Crystal & Space group & Case & Functional & Calculated energy band gap [eV] \\
\hline
orthorhombic Sc$_{3}$Pb$_{7}$ & Cmmm & keeping the Gd$_{3}$Pb$_{7}$ lattice & HSE06 & 0.00 \\